Computed values

Compound	Space group	System	Theory	Remark	Result	experiment
Ga4AlAs3Sb2	R3m	+2.4% biaxial strain in the (10-10) plane	GAM	-	computed VBM–CBM gap 0.00 eV	-
rhombohedral BSe	No. 166	-	PET-MAD-S 1.6+D3(BJ) (machine-learned potential)	-	cell volume per atom 15.6 Å³/atom	-
La3RuZn2	P4/mmm	-1.6% biaxial strain in the (001) plane	r²SCAN	-	lowest zone-centre optic mode frequency (negative when imaginary) 42.74 cm⁻¹	-
orthorhombic tin molybdenum germanide SnMoGe₂	No. 26	-	PET-OMat-S (machine-learned potential)	-	enthalpy of formation 0.32 eV atom⁻¹	-
rhombohedral sodium silver chloride Na₄AgCl₅	No. 166	-	r2SCAN+D3(BJ)-ATM	-	enthalpy of formation -1.85 eV atom⁻¹	-
hexagonal lanthanum zinc silver germanide La₂ZnAgGe₂	No. 187	-	r²SCAN	-	enthalpy of formation -0.71 eV atom⁻¹	-
L13 Pt₃Cu	-	-	PET-OMat-S (machine-learned potential)	-	cell volume per atom 14.7 Å³/atom	-
tetragonal NaBTiO₄	No. 82	-	MACE-MPA-0 (machine-learned potential)	-	cell volume per atom 13.1 Å³/atom	-
orthorhombic B₃As₂Sb	No. 44	-1.5% uniaxial strain parallel to [010]	HSE06	-	computed smallest valence-to-conduction band gap at the same k-point 2.105 eV	-
hexagonal ordered KSe₀.₅S₀.₅	No. 186	(0001) plane strained biaxially by +4.5%	PBEsol	without LO-TO splitting	highest phonon wavenumber at q = 0 (without LO–TO splitting) 357 cm⁻¹	-
hexagonal magnesium cadmium oxide Mg₅CdO₆	No. 187	-	TASK	-	median energy of optical excitations 12.55 eV	-
rhombohedral magnesium copper telluride MgCu₂Te₂	No. 166	-	r²SCAN	doubtful	electron effective mass m* 0.10 m₀	-
trigonal barium osmium oxide Ba₂OsO₆	No. 164	-	sX-LDA	-	computed VBM–CBM gap 1.53 eV	-
tetragonal BaMoO₄	-	(001) plane strained biaxially by +1.5%	PBEsol	-	static εr 10.4	unstrained BaMoO4 (I41/a): static permittivity = 9.3 (ceramic, microwave frequency)
monoclinic lead tin zinc selenide PbSn₂ZnSe₄	No. 8	-	r²SCAN	-	average distance between each Se atom and its closest neighbour 2.534 angstrom	-
orthorhombic intermetallic Ca₃In₂Ga	No. 65	-	PBEsol	-	cell volume per atom 26.1 Å³/atom	-
Tl3In2Cl2Br3	Cm	+2.4% biaxial strain in the (001) plane, other dimensions held	RS-DDH	-	computed VBM–CBM gap 3.38 eV	-
cubic titanium oxide Ti₄O	No. 221	at the lattice parameters of Zr₄O	HSE06	-	computed VBM–CBM gap 0.00 eV	-
orthorhombic CdSiPBi	No. 24	+1.2% uniaxial strain parallel to [010]	r²SCAN	-	lattice parameter a 5.854 angstrom; unit-cell parameter b 6.330 angstrom; c-axis lattice parameter 11.56 angstrom; calculated density 5.899 g/cm^3; average nearest-neighbor distance 2.478 angstrom; shortest Cd nearest-neighbour distance 2.655 angstrom	-
Al5P2As3	I-4m2	-	r2SCAN+D4	-	static εr 9.9	-
rhombohedral ordered Ba₀.₈Ca₀.₂Te	No. 166	-	r²SCAN	-	cell volume per atom 41.6 Å³/atom	-
monoclinic ZnCd₂Ge₃As₆	No. 5	-	PBEsol	-	cell volume per atom 24.2 Å³/atom	-
rhombohedral TeSO₆	No. 148	-	PBEsol	-	static εr 21.5	-
Tl2SCl6	Fm-3m	-	r²SCAN	-	hole eff. mass (directional harmonic avg.) 1.530 m₀	-